Computed values

Formula  Symmetry  Method  Result
YZrRu$_2$(114)  P4/mmm, tetragonal  PBEsol  vacuum work function 3.51 eV
Ag$_2$CdGeS$_4$  Pmn2$_1$, orthorhombic  an optimally tuned hybrid (PBE-based, with a spin-orbit correction)  calculated difference between the minimum direct gap and the fundamental gap with the optimally tuned hybrid functional 0.00 eV
ScGa$_2$  Imma, orthorhombic  r2SCAN+rVV10  bulk modulus 93 GPa
aluminum niobate (AlNbO$_4$)  Cm, monoclinic  HSE06  V/N 11.9 Å^3/atom
Sc$_5$Si$_3$(0001)  P6$_3$/mcm, hexagonal  r2SCAN+rVV10  specific surface energy 1.60 J m-2
Th2Mn12P7  P-6  r2SCAN+rVV10  crystallographic density D$_x$ 7.36 g/cc; ΔE vs. competing phases 8 meV per atom; cohesion energy 4.50 eV/atom; density of states at the Fermi level 0.52 per eV per atom
ScPd5  P6/mmm  r²SCAN  bulk modulus 155 GPa
Lu$_{12}$Sb$_3$AsO$_{28}$  C2/m, monoclinic  r2SCANh  calculated band gap with SOC 4.50 eV; crystallographic density D$_x$ 9.14 g/cc; ΔE vs. competing phases 7 meV per atom